Computed values

Crystal	Case	Method	Remark	Minimum O-Ir distance between adsorbate O and surface Ir [angstrom]
H<sub>2</sub>O<sub>2</sub>/(2×2)-O/Ir(111) with a quarter monolayer of fcc-site O	molecularly adsorbed at 0.98 per nm²	vdW-DF2	at best metastable, as a reacted form is lower in r2SCAN+rVV10	2.35